Simulation summary

Task: estimate the r2SCAN+rVV10 with HSE06 band edges result for a nitrogen-on-oxygen substitution in cadmium telluromolybdate (CdMoTeO$_6$) in P-42$_1$m, No. 113 (4e site (0.28, 0.78, 0.79)) (remark: further charges may be stable).
Answer: PL FWHM (300 K, electron capture, initial charge 0) 0.62 eV

Q: What does r2SCAN give for a random alloy of Pd$_{0.25}$Al$_{0.75}$F$_3$ in R-3c, No. 167?
A: The average magnitude of the local Pd spin moment (atomic spheres) is 0.64 Bohr magnetons.